Calculated properties

K3Pb2PaTe6 (C2/m, #12) was studied in r2SCAN+rVV10, where its field gradient Vzz (Pb) equals -3.73 ×10²¹ V/m², its field gradient's asymmetry (Pb) equals 0.16, its field gradient Vzz (Pa) equals 4.71 ×10²¹ V/m² and its field gradient's asymmetry (Pa) equals 0.14.

Within r²SCAN, HfTiP2 (P63mc) is found to have a field gradient Vzz (Hf) of -7.49 ×10²¹ V/m², a field gradient's asymmetry (Hf) of 0.00, a quadrupole coupling size (Hf) of 610 MHz, a highest NQR line (Hf) of 131 MHz, a field gradient Vzz (Ti) of -1.99 ×10²¹ V/m² and a field gradient's asymmetry (Ti) of 0.00.

Mg6In5Bi (Cmmm, #65) was studied in r²SCAN, where its field gradient Vzz (Bi) equals -25.6 ×10²¹ V/m², its field gradient's asymmetry (Bi) equals 0.14, its quadrupole coupling size (Bi) equals 261 MHz and its highest NQR line (Bi) equals 43.4 MHz.

Within r²SCAN, MnRh4Sn2 (R-3m, #166) is found to have a field gradient Vzz (Mn) of 0.08 ×10²¹ V/m², a field gradient's asymmetry (Mn) of 0.00, a quadrupole coupling size (Mn) of 0.648 MHz, a highest NQR line (Mn) of 0.195 MHz, a field gradient Vzz (Sn) of 1.01 ×10²¹ V/m² and a field gradient's asymmetry (Sn) of 0.00.

Within r2SCAN+rVV10, Sc7BBr12 (R-3, #148) is found to have a field gradient Vzz (B) of 0.01 ×10²¹ V/m², a field gradient's asymmetry (B) of 0.06, a quadrupole coupling size (B) of 0.0097 MHz and a highest NQR line (B) of 0.0049 MHz.

Within r2SCAN+U, Rb6PuI8 (R-3, #148) is found to have a field gradient Vzz (Rb) of -1.10 ×10²¹ V/m², a field gradient's asymmetry (Rb) of 0.96, a quadrupole coupling size (Rb) of 3.54 MHz and a highest NQR line (Rb) of 2.02 MHz.

GaAlBi (P21/m) was studied in r²SCAN, where its field gradient Vzz (Ga) equals 5.65 ×10²¹ V/m², its field gradient's asymmetry (Ga) equals 0.24, its quadrupole coupling size (Ga) equals 23.4 MHz, its highest NQR line (Ga) equals 11.8 MHz, its field gradient Vzz (Al) equals 1.48 ×10²¹ V/m² and its field gradient's asymmetry (Al) equals 0.02.

C10H10BrNS (P-1) was studied in r2SCAN+rVV10, where its field gradient Vzz (N) equals -3.42 ×10²¹ V/m², its field gradient's asymmetry (N) equals 0.11, its quadrupole coupling size (N) equals 1.69 MHz, its highest NQR line (N) equals 1.32 MHz, its field gradient Vzz (S) equals 16.4 ×10²¹ V/m² and its field gradient's asymmetry (S) equals 0.49.

Within r²SCAN, Fe2Ni9Pd (P4/mmm, #123) is found to have a field gradient Vzz (Fe) of -0.78 ×10²¹ V/m², a field gradient's asymmetry (Fe) of 0.00, a field gradient Vzz (Pd) of -0.93 ×10²¹ V/m², a field gradient's asymmetry (Pd) of 0.00, a quadrupole coupling size (Pd) of 14.9 MHz and a highest NQR line (Pd) of 4.47 MHz.

Li3Cu4F12 (Im-3, #204) was studied in r²SCAN, where its field gradient Vzz (Li) equals 0.29 ×10²¹ V/m², its field gradient's asymmetry (Li) equals 0.03, its quadrupole coupling size (Li) equals 0.279 MHz, its highest NQR line (Li) equals 0.140 MHz, its field gradient Vzz (Cu) equals -0.60 ×10²¹ V/m² and its field gradient's asymmetry (Cu) equals 0.00.

Hf2ZrAl (P4/mmm, #123) was studied in r²SCAN, where its field gradient Vzz (Hf) equals -5.42 ×10²¹ V/m², its field gradient's asymmetry (Hf) equals 0.16, its quadrupole coupling size (Hf) equals 441 MHz, its highest NQR line (Hf) equals 94.3 MHz, its field gradient Vzz (Zr) equals -0.84 ×10²¹ V/m² and its field gradient's asymmetry (Zr) equals 0.00.

Within r2SCAN+rVV10, Ba3AsI2 (C2/m) is found to have a field gradient Vzz (As) of 1.23 ×10²¹ V/m², a field gradient's asymmetry (As) of 0.16, a quadrupole coupling size (As) of 9.26 MHz and a highest NQR line (As) of 4.65 MHz.

Within r²SCAN, BaCaZn3 (Cmcm, #63) is found to have a field gradient Vzz (Ba) of 6.42 ×10²¹ V/m², a field gradient's asymmetry (Ba) of 0.59, a quadrupole coupling size (Ba) of 36.7 MHz, a highest NQR line (Ba) of 19.4 MHz, a field gradient Vzz (Ca) of 0.56 ×10²¹ V/m² and a field gradient's asymmetry (Ca) of 0.62.

AgNiSnS4 (Imma, #74) was studied in r²SCAN, where its field gradient Vzz (Ag) equals 5.73 ×10²¹ V/m², its field gradient's asymmetry (Ag) equals 0.89, its field gradient Vzz (Ni) equals 0.94 ×10²¹ V/m², its field gradient's asymmetry (Ni) equals 0.12, its quadrupole coupling size (Ni) equals 3.67 MHz and its highest NQR line (Ni) equals 1.84 MHz.

AuGeP2 (I-42d) was studied in r²SCAN, where its field gradient Vzz (Ge) equals -0.34 ×10²¹ V/m², its field gradient's asymmetry (Ge) equals 0.00, its quadrupole coupling size (Ge) equals 1.59 MHz, its highest NQR line (Ge) equals 0.265 MHz, its field gradient Vzz (P) equals 3.42 ×10²¹ V/m² and its field gradient's asymmetry (P) equals 0.94.

Ba3(BO3)P (P63/mmc, #194) was studied in r²SCAN, where its field gradient Vzz (B) equals 2.69 ×10²¹ V/m², its field gradient's asymmetry (B) equals 0.00, its quadrupole coupling size (B) equals 2.64 MHz, its highest NQR line (B) equals 1.32 MHz, its field gradient Vzz (P) equals -1.10 ×10²¹ V/m² and its field gradient's asymmetry (P) equals 0.00.

Within r²SCAN, EuAgScS3 (C2/m, #12) is found to have a field gradient Vzz (Ag) of -6.52 ×10²¹ V/m², a field gradient's asymmetry (Ag) of 0.12, a field gradient Vzz (Eu) of -6.47 ×10²¹ V/m², a field gradient's asymmetry (Eu) of 0.81, a quadrupole coupling size (Eu) of 141 MHz and a highest NQR line (Eu) of 38.5 MHz.

Mg3Zn8In (P3m1) was studied in r²SCAN, where its field gradient Vzz (In) equals 1.84 ×10²¹ V/m², its field gradient's asymmetry (In) equals 0.00, its quadrupole coupling size (In) equals 34.4 MHz and its highest NQR line (In) equals 5.73 MHz.

ScNb3S6 (P6322, #182) was studied in r²SCAN, where its field gradient Vzz (Sc) equals -3.50 ×10²¹ V/m², its field gradient's asymmetry (Sc) equals 0.00, its quadrupole coupling size (Sc) equals 18.6 MHz, its highest NQR line (Sc) equals 3.99 MHz, its field gradient Vzz (S) equals 2.06 ×10²¹ V/m² and its field gradient's asymmetry (S) equals 0.71.

Within r²SCAN, Nb2WFe (P4/mmm, #123) is found to have a field gradient Vzz (Nb) of 2.00 ×10²¹ V/m², a field gradient's asymmetry (Nb) of 0.00, a quadrupole coupling size (Nb) of 15.5 MHz, a highest NQR line (Nb) of 2.58 MHz, a field gradient Vzz (W) of 8.15 ×10²¹ V/m² and a field gradient's asymmetry (W) of 0.00.

Ti3AsTe3 (P63/m, #176) was studied in r2SCAN+rVV10, where its field gradient Vzz (Ti) equals -3.22 ×10²¹ V/m², its field gradient's asymmetry (Ti) equals 0.46, its quadrupole coupling size (Ti) equals 19.2 MHz, its highest NQR line (Ti) equals 4.03 MHz, its field gradient Vzz (As) equals 1.02 ×10²¹ V/m² and its field gradient's asymmetry (As) equals 0.48.

BaSrCa2S4 (Imma) was studied in r2SCAN+rVV10, where its field gradient Vzz (Ba) equals 3.67 ×10²¹ V/m², its field gradient's asymmetry (Ba) equals 0.44, its quadrupole coupling size (Ba) equals 21.0 MHz, its highest NQR line (Ba) equals 10.8 MHz, its field gradient Vzz (Sr) equals 1.69 ×10²¹ V/m² and its field gradient's asymmetry (Sr) equals 0.50.

Nd2Ta2O7Cl2 (C2/m) was studied in r²SCAN, where its field gradient Vzz (Ta) equals 15.8 ×10²¹ V/m², its field gradient's asymmetry (Ta) equals 0.16, its quadrupole coupling size (Ta) equals 1213 MHz, its highest NQR line (Ta) equals 259 MHz, its field gradient Vzz (Cl) equals 3.40 ×10²¹ V/m² and its field gradient's asymmetry (Cl) equals 0.83.

Within r2SCAN+rVV10, C14H10Ag2N2O9 (C2/c) is found to have a field gradient Vzz (N) of -2.39 ×10²¹ V/m², a field gradient's asymmetry (N) of 0.07, a quadrupole coupling size (N) of 1.18 MHz and a highest NQR line (N) of 0.907 MHz.